Simulation summary

* gaseous LaCl3(OH2)⁻, doublet, anion of: aquatrichlorolanthanum: ωB97X-D3(BJ) zero-point energy 0.746 eV, lowest harmonic wavenumber 20 cm-1, highest harmonic wavenumber 3817 cm-1
* gaseous GaMe3⁺, doublet, cation of: trimethylgallium (TMGa): ωB97X-D3(BJ) zero-point energy 2.874 eV
* gaseous Rh(NH2)(chd)⁺, doublet, cation of: amido(1,3-cyclohexadiene)rhodium: ωB97X-D3(BJ) zero-point energy 4.132 eV
* gaseous ScCl2(NEtMe), name: dichloro(ethylmethylamido)scandium: ωB97X-D3(BJ) zero-point energy 3.083 eV
* gaseous Al(OH)2, name: dihydroxoaluminium: ωB97X-D3(BJ) zero-point energy 0.724 eV, lowest harmonic wavenumber 234 cm-1, highest harmonic wavenumber 3959 cm-1
* gaseous MoMeCl⁻, sextet, anion of: chloro(methyl)molybdenum: ωB97X-D3(BJ) zero-point energy 0.924 eV, lowest harmonic wavenumber 66 cm-1, highest harmonic wavenumber 3018 cm-1
* gaseous MoOF⁺, triplet, cation of: fluorooxomolybdenum: ωB97X-D3(BJ) zero-point energy 0.130 eV
* gaseous GeF4(NHMe2), name: (dimethylamine)tetrafluorogermanium: ωB97X-D3(BJ) zero-point energy 2.919 eV